Computed values

Formula; Symmetry; Theory; Result
Sr4MgRe2O12; R-3m; r2SCAN shifted to the HSE06 gap; "no(589 nm) 2.37; real part of the refractive index for E ∥ c at 589 nm 2.35"
triclinic V₂Si₂O₇; P1̄; r2SCAN+U shifted to the HSE06 gap; "refractive index at 589 nm in a direction 46° from the a axis 1.79; refractive index at 589 nm at 47° to the c axis 1.90; index of refraction at 589 nm along a principal axis tilted 37° from b 1.96"
monoclinic PtSnF₆; C2/m; r2SCAN+rVV10 shifted to the HSE06 gap; "refractive index at 589 nm at 46° to the c axis 1.62; refractive index n along [010] at λ = 589 nm 1.65; refractive index at 589 nm in a direction 26° from the a axis 1.68"
SrInBi; P3m1; r2SCAN+rVV10 shifted to the HSE06 gap; "no(589 nm) 4.63; real part of the refractive index for E ∥ c at 589 nm 4.16"
trigonal CsRu(AsO₄)₂; P3̄; r2SCAN shifted to the HSE06 gap; "no(589 nm) 2.21; real part of the refractive index for E ∥ c at 589 nm 2.17"
rhombohedral CdPdO₃; R3̄; r2SCAN shifted to the HSE06 gap; "no(589 nm) 3.08; real part of the refractive index for E ∥ c at 589 nm 2.97"
monoclinic PbGaNbO₅; C2/c; r2SCAN shifted to the HSE06 gap; "refractive index at 589 nm at 17° to the c axis 2.27; refractive index n along [010] at λ = 589 nm 2.30; refractive index at 589 nm in a direction 42° from the a axis 2.35"
tetragonal Ra₂Sr₂Sb₂O; I4/mmm; r2SCAN+rVV10 shifted to the HSE06 gap; "no(589 nm) 3.14; real part of the refractive index for E ∥ c at 589 nm 3.17"